{"compound": "SiO2 on Si(001) under 1.5% biaxial tension", "system": "Si dangling bond (backed by three O) (charge 0; spin moment 1 μB; 3.6 Å into the amorphous SiO2 from the interface; nearest its centre are Si at 0.0 Å, O at 1.6 Å and O at 1.6 Å) in a stack", "method": "PBEsol on HSE06 geometries", "remark": "atoms' shifts narrowly missed their lab check; one small model of the interface", "initial-state O 1s binding energy shift due to the defect, for a single atom 3.6 Å from the defect centre [eV]": 0.01, "initial-state O 1s binding energy shift due to the defect, for a single atom 3.9 Å from the defect centre [eV]": 0.01, "initial-state O 1s binding energy shift due to the defect, for a single atom 4.0 Å from the defect centre [eV]": 0.00, "initial-state ΔBE(O 1s) due to the defect (avg. of 4 atoms, 4.1 Å from defect center) [eV]": 0.01, "initial-state ΔBE(O 1s) due to the defect (avg. of 2 atoms, 4.2 Å from defect center) [eV]": 0.01}